A neutral Cu-on-Sn antisite defect (Cu(Sn)) (site 2 of 3) in Sn6CuAu3Ni2 in P-3m1, #164 (periodic cell with 36 atoms) was studied in r2SCAN meta-GGA, where its mean outward shift of the defect site's first shell of neighbours equals -0.051 Å and its largest shift of a host atom equals 0.127 Å.

Within r2SCAN meta-GGA, a neutral Ag-on-Au antisite (next to 1 Ag and 7 In) in Au3Ag2In4 in P3m1 (36-atom cell) is found to have a mean outward shift of the defect site's first shell of neighbours of 0.002 Å and a largest shift of a host atom of 0.016 Å.

Within r2SCAN meta-GGA, a neutral F-site vacancy (V(F)) in TaTlF6 in R-3m, #166 (periodic cell with 24 atoms) is found to have a mean outward shift of the defect site's first shell of neighbours of 0.281 Å and a largest shift of a host atom of 0.933 Å.

A neutral Ag-site vacancy (V(Ag)) in AgYLa2 in C2/m, #12 (periodic cell with 32 atoms) was studied in r2SCAN meta-GGA, where its mean outward shift of the defect site's first shell of neighbours equals -0.043 Å and its largest shift of a host atom equals 0.124 Å.

Within r2SCAN meta-GGA, a neutral Ga vacancy (site 1 of 4) in Ga4Al4N7As in Cm (32-atom cell) is found to have a mean outward shift of the defect site's first shell of neighbours of -0.048 Å and a largest shift of a host atom of 2.808 Å.

Within DFT (PBEsol), a neutral Zn-site vacancy (V(Zn)) (site 2 of 2) in ordered Mg0.5Cd0.25Zn0.25S in P3m1, #156 (periodic cell with 48 atoms) is found to have a mean outward shift of the defect site's first shell of neighbours of 0.098 Å and a largest shift of a host atom of 0.200 Å.

Within r2SCAN meta-GGA, a neutral N vacancy (site 1 of 2) in Ga5N2PAs2 in Cm (30-atom cell) is found to have a mean outward shift of the defect site's first shell of neighbours of -0.087 Å and a largest shift of a host atom of 0.885 Å.

A neutral O vacancy (site 3 of 4) in MgZnO2 in Cmmm (24-atom cell) was studied in r2SCAN meta-GGA, where its mean outward shift of the defect site's first shell of neighbours equals -0.066 Å and its largest shift of a host atom equals 0.173 Å.